Calculated properties

Compound; Symmetry; System; Method; Remark; Result
amorphous phase of In-Ga-Zn-O with 2:1:3 cation stoichiometry; -; "O atom (neighbours Zn at 1.91 Å (which has 4 O), Ga at 1.91 Å (4 O), Zn at 1.96 Å (4 O), In at 2.26 Å (6 O); 2.78 Å from the defect) at an O vacancy (charge 0; the missing O was bonded to 2 In and 1 Zn; nearest metals In at 2.0 Å, Zn at 2.3 Å, In at 2.6 Å, Zn at 2.6 Å and In at 3.0 Å)"; r2SCAN; "such values missed their lab check; a learned potential made the glass; it may ionize in a larger cell"; "electric quadrupole coupling constant C_Q of the O-17 nucleus -2.21 MHz; quadrupolar asymmetry parameter ηQ 0.60"
m-HfO2; -; Ti-F pair (Ti_Hf–F_O), charge -1, spin 1, on the O site with 3 Hf at a mean 2.08 Å, about C1 symmetry, nucleus: F with 2 Hf at 2.10 to 2.22 Å and 1 Ti at 2.22 Å, part of the defect, 2.22 Å from the atom with the most spin; r2SCAN on HSE06 geometries; -; atomic spin population (Voronoi partitioning) 0.037 electrons
α-Al2O3; R-3c; La on Al's site next to Zr on Al's site, charge +2, spin 1/2, about C1 symmetry, nucleus: Al with 6 O at 1.77 to 2.24 Å, 2.24 Å from the atom with the most spin; HSE06; the isotropic part lacks core polarization; "²⁷Al isotropic hyperfine coupling constant -19.9 MHz; axial part b of the aluminum-27 hyperfine interaction (A∥ = A_iso + 2b) 0.36 MHz"
carbon-depositing step CC(O)O* → CO2* + C* on the (100) face of rhodium; -; -; rev-vdW-DF2; -; "C–C distance at the transition state (breaking bond) 1.96 Å; ν‡ (magnitude of the imaginary frequency, fixed slab) 482 cm^-1; net charge on the adsorbate at the saddle point (Bader partitioning) -0.76 e; ΔZPE‡ (forward) -0.05 eV"
HCOOH* decomposition to HCOO* + H* over Ru(10-15) in the presence of coadsorbed ethylcyclopentadienyl (EtCp) at 1.8 nm⁻²; -; 1.69 nm² of surface per periodic cell; optB88-vdW//rev-vdW-DF2; "the same calculation in rev-vdW-DF2 missed its lab check on clean surfaces' barriers; the clean surface's cell may differ in width"; TS energy shift, covered minus clean surface, gas-referenced -0.06 eV
cubic BN (F-43m) with C/(C+N) = 1.56% (1.3×10²¹ cm⁻³); -; neutral dopant in a 3m configuration, repeated periodically, cell clamped at the dopant-free r2SCAN lattice, SO coupling ignored; r2SCAN; "not checked against measurements; another form is close in energy, and other methods may prefer it; other states lie between the host-like edges"; calculated occupied–unoccupied gap of the doped cell on the sampled k-grid 0.173 eV
N diffusion along the coincidence interface of Ir(111) with O-terminated α-quartz SiO2(0001); -; matched at 13:4 surface cells, rotated by 13.9°, SiO2 strained by -0.4% and -0.4%; r2SCAN; "this method missed its lab check; an idealized interface; some host atoms leave their sites in the lowest form"; ΔE for moving the solute from its most stable bulk Ir site to the segregation site (negative = downhill) -2.13 eV
HfSiO4; I41/amd; Ti on Hf's site, net spin 1 μB at charge -1 and 2 μB at charge -2; HSE06; such values missed their lab check; "relaxation energy in charge state -1, from the equilibrium geometry of charge state -2 1.16 eV; SHR in charge state -1, from the geometry of charge state -2 24; effective phonon energy ħΩ in charge state -1, along the -1/-2 configuration coordinate 42 meV; relaxation energy in charge state -2, from the equilibrium geometry of charge state -1 1.13 eV; SHR in charge state -2, from the geometry of charge state -1 25; effective phonon energy ħΩ in charge state -2, along the -1/-2 configuration coordinate 38 meV"
pristine bixbyite-type In2O3(111); -; "O atom (bonded to C, and to In of the surface; accepting an H bond from O) of intact adsorbed hexafluoroacetylacetone (enol), coverage = 0.56/nm2"; r2SCAN+rVV10; -; "O–C bond length 1.33 Å; O–In bond length to the surface 2.23 Å; H···A hydrogen-bond length (accepted from O) 1.52 Å; height h above the top non-H atom of the adsorbate-free slab 1.0 Å"
cubic Ir; No. 225; (111) cleavage with He occupying interstitial sites on the fracture plane, helium sheet concentration 3.91/nm², equivalent to 1 in every 4 primitive planar cells, neutral supercell, split at an interlayer distance of 2.22 Å; RPBE on rescaled r2SCAN geometries; not checked against measurements; "change in the work of rigid separation from the pure host value, per helium atom -3.44 eV; critical stress σc for rigid cleavage, estimated at the r²SCAN peak-stress opening 18.5 GPa; peak traction change Δσ_max/σ_max,0 relative to the pure crystal (estimated at the r²SCAN peak opening) -50.5 %"
hydrogen interstitial near the heterointerface of an amorphous La2O3 film on amorphous HfO2; -; d = 0.1 Å from interface 1 into a-La2O3, bonding: 1 O (q = +1), 1 Hf + 2 La (q = -1); TASK; "one site in one model; shallow levels aren't counted"; "most stable defect charge state with the Fermi energy at the amorphous La2O3 valence-band edge 1 e; stable charge state at the CBM of amorphous La2O3 -1 e"
Aurivillius-phase SrBi2Ta2O9; No. 36; Pt dopant on a Ta site (Pt_Ta), optimal growth conditions for doping, Pt at -0.04 eV and Ta at -8.86 eV on a chemical-potential scale where the pure elements are 0; r2SCAN with HSE06 band edges; not checked against measurements; "energy of formation for net charge +4 with the electron chemical potential at the VBM -1.58 eV; energy of formation for net charge +2 with the electron chemical potential at the VBM 0.32 eV; energy of formation for net charge +1 with the electron chemical potential at the VBM 0.32 eV; energy of formation for net charge 0 with the electron chemical potential at the VBM 1.36 eV; energy of formation for net charge -1 with the electron chemical potential at the VBM 2.57 eV; E_form (EF at midgap) 0.69 eV"